Calculated properties

compound; system; method; remark; lowest removal energy found among the sites, with any ligands supplied by the surface [eV]
Ge(110), with one H on each top Ge atom, after replacing 2.2 H per nm² by Br; removal of one surface atom as GeBr2(g), 1.36 nm² cell; rev-vdW-DF2//r²SCAN+rVV10; "not checked against measurements; an upper bound"; 3.23
hydroxylated α-Al2O3(1-102), with 4.1 terminal OH and 4.1 bridging OH per nm², after adsorbing 3.3 HF per nm²; removal of one surface atom as AlF3(g), 1.22 nm² cell; r²SCAN+rVV10; "not checked against measurements; an upper bound; the starting surface has a lower form"; 6.72
I-covered ZrN(100) at a coverage of 7.2 I atoms/nm², starting from the clean surface; removal of one surface atom as ZrI4(g), cell area 0.84 nm²; r²SCAN+rVV10; "not checked against measurements; an upper bound"; 4.50
diamond(111), with one H on each top C atom, after adsorbing 2.3 O per nm²; removal of one surface atom as CO2(g), cell area 0.88 nm²; r²SCAN+rVV10; "not checked against measurements; an upper bound"; 3.49
clean adatom/rest-atom reconstructed Si(111)-(2×2) after uptake of 3.9 HBr/nm²; removal of one surface atom as SiBr4(g), cell area 1.53 nm²; r²SCAN+rVV10; "not checked against measurements; a rebuilt layer, which a real surface needn't reach; an upper bound"; 4.70
fluorinated anatase TiO2(101), with 5.2 terminal F and 5.2 bridging F per nm², after adsorbing 1.7 HF per nm²; removal of one surface atom as TiF4(g), cell area 1.16 nm²; r²SCAN+rVV10; "not checked against measurements; a rebuilt layer, which a real surface needn't reach; an upper bound"; 1.66
W(110) with 7.1 Cl atoms per nm² coadsorbed with a pre-existing (2×1) half monolayer of O in three-fold hollow sites; removal of one surface atom as WOCl4(g), cell area 1.13 nm²; RPBE//r²SCAN+rVV10; "not checked against measurements; a rebuilt layer, which a real surface needn't reach; an upper bound"; 1.60
F-adsorbed Ru(10-10) (θ = 13.1 F/nm², initially adsorbate-free surface); removal of one surface atom as RuF4(g), cell area 0.92 nm²; r²SCAN+rVV10; "not checked against measurements; an upper bound; r2SCAN+rVV10's magnetism here may be an artefact"; 5.21
Cl-adsorbed Pd(111) (θ = 3.8 Cl/nm², initially adsorbate-free surface); removal of one surface atom as Pd(g), cell area 0.79 nm²; RPBE//r²SCAN+rVV10; "not checked against measurements; an upper bound; its electronic state is in doubt; r2SCAN+rVV10's magnetism here may be an artefact"; 3.52
hexagonal La2O3(0001), initially bare, with 1.7 O per nm² each replaced by 2 Cl; removal of one surface atom as LaCl3(g), cell area 1.20 nm²; r²SCAN+rVV10; "not checked against measurements; an upper bound"; 7.35
O-adsorbed Au(111) (θ = 10.3 O/nm², initially adsorbate-free surface); removal of one surface atom as Au(g), cell area 0.87 nm²; r²SCAN+rVV10; "not checked against measurements; a rebuilt layer, which a real surface needn't reach; an upper bound"; 4.05
bare TaN(100) in the cubic structure following fluorine adsorption, 10.4 × 10¹⁴ cm⁻² F added; removal of one surface atom as TaF(g), cell area 0.77 nm²; RPBE//r²SCAN+rVV10; "not checked against measurements; an upper bound; r2SCAN+rVV10's magnetism here may be an artefact; the starting surface has a lower form"; 6.11
Br-adsorbed Nb(110) (θ = 3.3 Br/nm², initially adsorbate-free surface); removal of one surface atom as NbBr3(g), cell area 0.92 nm²; r²SCAN+rVV10; "not checked against measurements; an upper bound"; 9.70
initially bare NbN(100), after adsorbing 20.6 H per nm²; removal of one surface atom as NH3(g), 0.78 nm² cell; rev-vdW-DF2//r²SCAN+rVV10; "not checked against measurements; a rebuilt layer, which a real surface needn't reach; an upper bound"; 1.04
rearranged form of hydroxylated tetragonal SrTiO3(001), SrO-ended, with OH that bridge two Sr and lattice OH, after replacing 6.6 OH per nm² by Br; removal of one surface atom as SrBr2(g), 1.21 nm² cell; rev-vdW-DF2//r²SCAN+rVV10; "not checked against measurements; a rebuilt layer, which a real surface needn't reach; an upper bound"; 3.06
Br-adsorbed Mo(100) (θ = 7.6 Br/nm², initially adsorbate-free surface); removal of one surface atom as MoBr4(g), cell area 0.79 nm²; r²SCAN+rVV10; "not checked against measurements; an upper bound; r2SCAN+rVV10's magnetism here may be an artefact"; 8.61
β-Si3N4(0001) with 6.0 NH2 and 6.0 NH per nm², after adsorbing 4.0 HF per nm²; removal of one surface atom as SiF4(g), 1.50 nm² cell; rev-vdW-DF2//r²SCAN+rVV10; "not checked against measurements; an upper bound"; 5.36
GaN(10-10) with 6.1 × 10¹⁴ NH2 cm⁻² replaced by Br, starting from one NH2 per top Ga and one H per top N; removal of one surface atom as GaBr3(g), cell area 0.99 nm²; RPBE//r²SCAN+rVV10; "not checked against measurements; an upper bound"; 2.37
O-adsorbed Ag(111) (θ = 4.6 O/nm², initially adsorbate-free surface); removal of one surface atom as Ag(g), cell area 0.86 nm²; r²SCAN+rVV10; "not checked against measurements; a rebuilt layer, which a real surface needn't reach; an upper bound"; 3.39
fluorinated bixbyite Y2O3(111) (3.1 bridging F/nm²) after adsorption of 2.1 HF/nm²; removal of one surface atom as YF3(g), cell area 1.94 nm²; r²SCAN+rVV10; "not checked against measurements; an upper bound"; 8.11
S-adsorbed Al(100) (θ = 12.6 S/nm², initially adsorbate-free surface); removal of one surface atom as Al(g), cell area 1.27 nm²; rev-vdW-DF2//r²SCAN+rVV10; "not checked against measurements; a rebuilt layer, which a real surface needn't reach; an upper bound"; 3.51
Br-adsorbed Cu(111) (θ = 18.2 Br/nm², initially adsorbate-free surface); removal of one surface atom as Cu(g), cell area 0.66 nm²; r²SCAN+rVV10; "not checked against measurements; a lower structure may exist; a rebuilt layer, which a real surface needn't reach; an upper bound; r2SCAN+rVV10's magnetism here may be an artefact"; 3.96
asymmetric-dimer Si0.5Ge0.5(100)-p(2×2) dosed from the pristine state to 13.1 adsorbed H per nm²; removal of one surface atom as SiH4(g), cell area 1.23 nm²; rev-vdW-DF2//r²SCAN+rVV10; "not checked against measurements; a rebuilt layer, which a real surface needn't reach; an upper bound; one random arrangement of the alloy"; 0.26
clean CoSi2(111) (Si-Co-Si trilayer at the surface) after uptake of 0.9 S/nm²; removal of one surface atom as Co(g), cell area 1.10 nm²; RPBE//r²SCAN+rVV10; "not checked against measurements; an upper bound"; 4.84
Br-covered InP(110) at a coverage of 5.4 Br atoms/nm², starting from the clean surface; removal of one surface atom as InBr(g), cell area 1.47 nm²; r²SCAN+rVV10; "not checked against measurements; a rebuilt layer, which a real surface needn't reach; an upper bound"; 2.87
SnO2(110) (rutile, initially clean) + 7.0 HBr(ads) per nm²; removal of one surface atom as H2O(g), cell area 1.29 nm²; r²SCAN+rVV10; "not checked against measurements; a rebuilt layer, which a real surface needn't reach; an upper bound; sensitive to the slab's thickness"; 0.63
F-adsorbed Rh(111) (θ = 5.4 F/nm², initially adsorbate-free surface); removal of one surface atom as RhF3(g), cell area 0.75 nm²; rev-vdW-DF2//r²SCAN+rVV10; "not checked against measurements; an upper bound; its electronic state is in doubt; r2SCAN+rVV10's magnetism here may be an artefact"; 5.28
initially bare monoclinic WO3(001), after adsorbing 2.8 HF per nm²; removal of one surface atom as H2O(g), 1.08 nm² cell; r²SCAN+rVV10; "not checked against measurements; an upper bound"; 1.31
O-adsorbed Ir(111) (θ = 23.6 O/nm², initially adsorbate-free surface); removal of one surface atom as IrO3(g), cell area 0.76 nm²; RPBE//r²SCAN+rVV10; "not checked against measurements; a rebuilt layer, which a real surface needn't reach; an upper bound; r2SCAN+rVV10's magnetism here may be an artefact"; 1.33
initially clean, unterminated 4H-SiC(11-20) after adsorbing 7.5 nm⁻² of F; removal of one surface atom as SiF4(g), cell area 1.07 nm²; rev-vdW-DF2//r²SCAN+rVV10; "not checked against measurements; an upper bound"; 2.51
HF-treated MoO3(010) (alpha phase, bare before treatment, 10.8 molecules adsorbed per nm²); removal of one surface atom as H2O(g), cell area 1.29 nm²; rev-vdW-DF2//r²SCAN+rVV10; "not checked against measurements; a rebuilt layer, which a real surface needn't reach; an upper bound; the slab may be too thin"; 0.87
HCl-modified AlN(0001) (2.0 HCl adsorbed per nm², top Al initially 75% OH-capped and 25% H2O-capped); removal of one surface atom as NH3(g), cell area 1.00 nm²; rev-vdW-DF2//r²SCAN+rVV10; "not checked against measurements; a rebuilt layer, which a real surface needn't reach; an upper bound; the polar slab has an unscreened field; the starting surface has a lower form"; 2.87